Simulation summary

LiNbO3-type LiOsO3 in R3c, element: Os by DFT-r2SCAN => Os quadrupolar asymmetry parameter η_Q 0.00